Computed values

PBE gives HfNiSi2 (P4/mmm) an average volume per atom of 14.4 Å3/atom.